Calculated properties

Within DFT-r2SCAN, Ir3In7 (Im-3m, no. 229) (remark: doubtful: the k-mesh, or the interpolation on it, may be too coarse) is found to have a unit-cell parameter a of 9.465 angstrom.
Within DFT-r2SCAN, Zn substituting for Ga (site 4 of 7) in Ga7AlN6As2 (P3m1) (1 in 21) is found to have a substitution energy E_sub of -0.67 eV.
Mg2ZnN2(1 0 0) (I4/mmm, no. 139) (9.4-Å-thick slab) was studied in DFT-r2SCAN, where its calculated E_gap equals 0.00 eV.
Within WC, LaYAgZn(1 1 0) (P4mm, no. 99) (7.7-Å-thick slab) (remark: doubtful) is found to have a density of states within about 0.2 eV of the Fermi energy of 1.032 states/eV per atom.
Within DFT-r2SCAN, the (100) surface of Cu2In2Sb (C2/m) (12.8 Å film) is found to have a work function of 4.16 eV.
BaAu3Si(11-20) (R3m, no. 160) (6.8-Å-thick slab) was studied in DFT-r2SCAN, where its average nearest-neighbor distance equals 2.579 angstrom.
Within DFT-PBEsol, Ti5Sb3(1 0 1) (I4/mcm, no. 140) (7.2-Å-thick slab) is found to have a work function of 4.01 eV.
Within DFT-r2SCAN, SrMg4Ag2(0 0 1) (P4_2/mnm, no. 136) (9.1-Å-thick slab) is found to have a density of states within about 0.2 eV of the Fermi energy of 0.319 states/eV per atom.
Within DFT-PBEsol, LaVNiP2 (I-4m2, no. 119) is found to have a magnetic moment of 0.25 μB per atom.
LaSc3As4Te4 (Pm, no. 6) was studied in DFT-HSE06, where its V/N equals 23.8 Å3/atom.
Within DFT-PBEsol, Zr3Rh2PdAlIn2 (Amm2, no. 38) is found to have an E_form of -0.75 eV atom⁻¹.
Within r2SCAN-L, a neutral Nb vacancy in NbWMo2Si8 (P4/mmm, no. 123) (supercell of 48 atoms) is found to have a density of states within about 0.4 eV of the Fermi energy of 0.241 states/eV per atom.
Within DFT-HSE06, the (110) surface of Zn2OS (I-42d) (3.5 Å film) is found to have an average nearest-neighbor distance of 1.968 angstrom, a slab thickness d between the centres of the outermost atoms of 2.618 angstrom and a shortest interatomic distance of 1.874 angstrom.
Within DFT-r2SCAN, substitutional Au on the Ir site in CaIr4Zn8 (I4/mmm, no. 139) (25% Au-doped) is found to have a density of states within about 0.4 eV of the Fermi energy of 0.348 states/eV per atom.
A (10-10) surface slab of Ag5Al (t_film ≈ 9 Å, surface ∥ parent {11-20}_hex) was studied in HSE03, where its work function equals 4.23 eV.
Substitutional S on the O site (site 4 of 8) in Mg3Cd2Zn3O8 (Cm, no. 8) (substituted fraction x = 1/16) was studied in MACE-MPA-0 (machine-learned potential), where its substitution energy E_sub equals 3.30 eV.
Within r2SCAN+D3(BJ), AlAsSiS (P3m1, no. 156) is found to have a V/N of 22.5 Å3/atom.
Within DFT (LDA), AgCu(0 0 1) (Cmmm, no. 65) (4.1-Å-thick slab) is found to have a work function of 4.45 eV.
Within AM05, Pb substituting for In in MgPt2In (P4/mmm) (1 in 8) is found to have a density of states within about 0.4 eV of the Fermi energy of 0.330 states/eV per atom.
Within DFT-PBEsol, substitutional As on the Sb site in Sc4SbS3 (P6_3/mmc, no. 194) (substituted fraction x = 1/6) is found to have a substitution energy E_sub of -0.67 eV.
Within DFT-PBEsol, Ti4MoC4(0 0 1) (I4/m, no. 87) (4.3-Å-thick slab) is found to have a density of states within about 0.2 eV of the Fermi energy of 0.268 states/eV per atom.
In substituting for Ti in CdTiO3 (Pmc21) (1 in 8) was studied in AK13, where its net spin magnetisation per cell equals 0.942 μ_B and its largest local magnetic moment (spin contribution) equals 0.142 μ_B.
Substitutional W on the Hf site in HfCo2Ga (P6_3/mmc, no. 194) (25% W-doped) was studied in PBEsol+DMFT, where its largest long-lived d-shell local moment in the paramagnetic state equals 0.239 μ_B and its largest instantaneous d-electron local moment equals 1.448 μ_B.
Within DFT-PBEsol, Chevrel phase CaMo6S8 is found to have a density of states within about 0.4 eV of the Fermi energy of 0.514 states/eV per atom.